First-principles data

[r²SCAN+rVV10] clean AlN(10-10) surface, surface Al atom (bonded to 3 N, and to Cl of the adsorbate; 0.1 Å above the adsorbate-free surface's top heavy atom) beside reacted BCl3 (split into BCl2 (on Al and N) and Cl (on Al)), surface concentration Γ = 1.08 nm⁻² (remark: other products may be lower): min. Al-N bond distance = 1.82 angstrom, maximum bond distance r_max(Al–N) = 1.93 angstrom, Al(surface)-Cl(adsorbate) bond distance = 2.16 angstrom